Calculated properties

formula, symmetry, expt., theory, result
Li6AuZn, "Pm-3, cubic", -, DFT (PBEsol), full-QHA α_V/3 at room temperature (PBEsol) 43.6 ppm/K; PBEsol thermal expansion mode cancellation ratio −α_neg/α_pos at room temperature 1 %
MoP2, Cmc21, -, DFT (PBEsol), full-QHA α_V/3 at room temperature (PBEsol) 5.4 ppm/K; PBEsol thermal expansion mode cancellation ratio −α_neg/α_pos at room temperature 0.0 %
thiospinel CuZr2S4, -, -, DFT (PBEsol), full-QHA α_V/3 at room temperature (PBEsol) 8.3 ppm/K; PBEsol thermal expansion mode cancellation ratio −α_neg/α_pos at room temperature 8 %
2H-aluminum phosphide, -, AlP (F-43m): linear thermal expansion coefficient 4.5 10⁻⁶/K (300 K), "PBEsol, fully quasi-harmonic", full-QHA α_V/3 at room temperature (PBEsol) 3.0 ppm/K
GaAl7, "P4/mmm, tetragonal", -, "PBEsol, fully quasi-harmonic", full-QHA α_V/3 at room temperature (PBEsol) 26.1 ppm/K
DyTl3, "Pm-3m, cubic", -, "PBEsol, fully quasi-harmonic", full-QHA α_V/3 at room temperature (PBEsol) 23.8 ppm/K
lutetium phosphate (LuPO4), "Cmcm, orthorhombic", "LuPO4 (zircon, I41/amd): linear thermal expansion coefficient 6.2 10⁻⁶/K (293 to 1273 K, dilatometer)", "PBEsol, fully quasi-harmonic", full-QHA α_V/3 at room temperature (PBEsol) 8.3 ppm/K
CaB2C6, "P6/mmm, hexagonal", -, DFT (PBEsol), full-QHA α_V/3 at room temperature (PBEsol) 4.9 ppm/K; PBEsol thermal expansion mode cancellation ratio −α_neg/α_pos at room temperature 0.0 %; PBEsol thermal pressure coefficient between 300 and 1000 K 1.81 MPa/K